Computed values

Q: What does DFT (PBEsol) give for CaNiSi$_{2}$ in P6$_{3}$/mmc?
A: The min. optical phonon freq. at Γ (imag. as negative) is 91.59 cm-1.

Task: estimate the SevenNet-0 (machine-learned potential) result for Hf$_{5}$NiPtTi in Pmm2.
Answer: enthalpy of formation -0.31 eV atom⁻¹

Q: What does DFT (r2SCAN) give for Rb2GeBr4 in I4/mmm (on the lattice of Cs2GeBr4)?
A: The c$_{33}$ is 16.14 GPa, the c$_{44}$ is 5.25 GPa, the ν$_{VRH}$ is 0.231, the v$_{L}$ (polycrystal) is 2.497 km s⁻¹, the shear sound speed (polycrystalline) is 1.477 km s⁻¹ and the Debye temperature from elastic wave velocities is 143.1 K.

Task: estimate the hybrid DFT (HSE06) result for TlSbSeTe in R3m.
Answer: calculated smallest valence-to-conduction band gap at the same k-point 0.442 eV and hole eff. mass (directional harmonic avg.) 0.184 mₑ

Task: estimate the TPSSh result for Hg$_{4}$Pb$_{2}$SSe$_{5}$ in P3m1 (remark: doubtful).
Answer: threshold energy for strong absorption (10 per micrometer) 1.928 eV, optical reflectivity at a wavelength of 589 nm 30.02 %, refractive index at 589 nm 3.258, optical constant k at λ = 589 nm 0.701, refractive index at 193 nm 1.896 and optical constant k at λ = 193 nm 1.442

Q: What does CAM-B3LYP give for Cs4Ag2AsSb in Amm2?
A: The calculated band gap E$_{g}$ is 4.03 eV.

Task: estimate the mTASK result for Ne in Fm-3m.
Answer: m$_{e}$* 0.77 mₑ
Measurements on Ne (solid, Fm-3m) find an electron mass of 0.5 m_e (from Wannier series of CH3I impurity, impurity exciton spectra).

Q: What does PBEsol+SOC give for Ag$_{4}$Fe$_{2}$SSe$_{7}$Sn$_{2}$ in Pm?
A: The DOS within ~0.4 eV of E$_{F}$ is 0.391 states/eV per atom, the maximum local spin moment is 3.169 Bohr magnetons and the maximum on-site orbital magnetic moment (absolute value) is 0.113 Bohr magnetons.

Task: estimate the DFT (r2SCAN) result for AsCdCs$_{2}$K$_{2}$P in R$\bar{3}$m (R$\bar{3}$m site ordering, fraction of unlike pairs = 100%).
Answer: volume 42.4 Å^3/atom

Task: estimate the DFT (PBEsol) result for ScAl3B2N6 in P3m1 (at 10 GPa).
Answer: m$_{e}$* 0.92 mₑ

Task: estimate the rev-vdW-DF2 result for O$_{3}$S in P2$_{1}$/c (under biaxial strain of +3% in the (001) plane, other dimensions fixed).
Answer: median energy of optical transitions 10.04 eV, strain energy per atom 1.955 meV atom⁻¹ and average in-plane stress (tensile positive) 1.293 GPa

Task: estimate the DFT (r2SCAN) result for AuCaMg$_{3}$ in I4mm.
Answer: enthalpy of formation -0.33 eV atom⁻¹

Task: estimate the hybrid DFT (HSE06) result for HLa$_{2}$LiO$_{3}$ in Immm.
Answer: calculated band gap E$_{g}$ 3.17 eV

Task: estimate the hybrid DFT (HSE06) result for AgGaTe$_{4}$Zn$_{2}$ in I$\bar{4}$2m.
Answer: calculated smallest valence-to-conduction band gap at the same k-point 1.643 eV

Task: estimate the BEEF-vdW result for BaMn$_{4}$O$_{8}$Sr in P$\bar{3}$1m (remark: doubtful: it includes the strain energy of another functional's geometry).
Answer: enthalpy of formation -2.04 eV atom⁻¹

Task: estimate the DFT (r2SCAN) result for MnSi$_{6}$ in Cmcm.
Answer: mass density 3.971 g cm⁻³, avg. NN distance r$_{NN}$ 2.390 Å, cell parameter a 7.562 Å, b 5.550 Å, unit-cell edge length c 8.905 Å and Si-site bond length averaged over the 11 nearest neighbours 2.671 Å